Computed values

derived from the study of a defect (r²SCAN, against HSE06's band edges), and from the study of self-trapping (r²SCAN, with the carrier's self-interaction removed) run on Li2Ga2TiGeO8 (P2221), interstitial H (H_i) finished: energy cost of replacing a hole with a proton = -1.38 eV
derived from the study of a defect (r²SCAN, against HSE06's band edges), and from the study of self-trapping (r²SCAN, with the carrier's self-interaction removed) run on Zn2TiO4 (R-3) finished: energy cost of replacing a hole with a proton = -1.82 eV
derived from the study of a defect (r²SCAN, against HSE06's band edges), and from the study of self-trapping (r²SCAN, with the carrier's self-interaction removed) run on Mg2Sc2O5 (Pbam) finished: energy cost of replacing a hole with a proton = -1.25 eV
derived from the study of a defect (r²SCAN, against HSE06's band edges), and from the study of self-trapping (r²SCAN, with the carrier's self-interaction removed) run on Ba2TiO4 (P21/c) finished: energy cost of replacing a hole with a proton = -1.44 eV
derived from the study of a defect (r²SCAN, against HSE06's band edges), and from the study of self-trapping (r²SCAN, with the carrier's self-interaction removed) run on HfTiO4 (I41md) finished: energy cost of replacing a hole with a proton = -1.81 eV
derived from the study of a defect (r²SCAN, against HSE06's band edges), and from the study of self-trapping (r²SCAN, with the carrier's self-interaction removed) run on Rb3TaO4 (Pnma) finished: energy cost of replacing a hole with a proton = -1.66 eV
derived from the study of a defect (r²SCAN, against HSE06's band edges), and from the study of self-trapping (r²SCAN, with the carrier's self-interaction removed) run on LiGaZrSn2Ta2O13 (C2221) finished: energy cost of replacing a hole with a proton = -1.67 eV
derived from the study of a defect (r²SCAN, against HSE06's band edges), and from the study of self-trapping (r²SCAN, with the carrier's self-interaction removed) run on BaSi3O7 (Ama2) finished: energy cost of replacing a hole with a proton = -1.25 eV